Simulation summary

Nd8PaO4(AsO4)7 (P1) by r2SCAN meta-GGA => average volume per atom 13 Å^3/atom
ordered Ta0.5Nb0.5C (I4_1/amd, tetragonal) by r2SCAN meta-GGA => average volume per atom 11 Å^3/atom
Al13O20 (C2/m, monoclinic) by r2SCAN meta-GGA => average volume per atom 10 Å^3/atom
NbHfN2 (R-3m, rhombohedral) by DFT (PBEsol) => average volume per atom 11 Å^3/atom
Hf3Ti2TaPd8 (P4/mmm) by r2SCAN meta-GGA => average volume per atom 17 Å^3/atom
SnTa4O11 (P2/c) by r2SCAN meta-GGA => average volume per atom 13 Å^3/atom
CdCoS2 (I-42d) by r2SCAN+rVV10 => average volume per atom 21 Å^3/atom
Be7Ge8SiP16 (P-4, tetragonal) by r2SCANh => average volume per atom 18 Å^3/atom
CuHoO2 (P2_1/c, monoclinic) by r2SCANh => average volume per atom 13 Å^3/atom
ZrHf2CaN4 (P6_3/mmc, hexagonal) by r2SCAN meta-GGA => average volume per atom 12 Å^3/atom
NiMgO2 (P4/mmm, tetragonal) by HSE06 hybrid DFT => average volume per atom 9 Å^3/atom
ordered Ge0.75Si0.25O2 (P3_221, trigonal) by HSE06 hybrid DFT => average volume per atom 14 Å^3/atom